hybrid DFT (HSE06) predicts that Au1 Cr1 O2 (R-3m, rhombohedral) (remark: not the ground state) has a total magnetic moment per atom of 0.8 μB/atom.
mBJ predicts that Ni1 O8 Re2 (P-3m1, trigonal) (under biaxial strain of +3% in the (0001) plane) has a total magnetic moment per atom of 0.2 μB/atom.